Simulation summary

RPBE ΔSCF on r2SCAN+rVV10 geometries gives a surface Ir atom (bonded to 9 Ir, and to O of the adsorbate; 0.1 Å above the adsorbate-free surface's top heavy atom; one of 4 alike) beside the adsorbed product of the step O2 → O* + O* (O2 dissociates at its O-O bond) on bare Ir(111) (coverage 0.98 per nm²) (remark: the product may have lower forms) an Ir 4f7/2 core-level binding energy (CLBE, Fermi-level reference, aligned to one measured peak) of 60.56 eV and a ΔE_B(Ir 4f7/2) relative to the substrate line of -0.25 eV.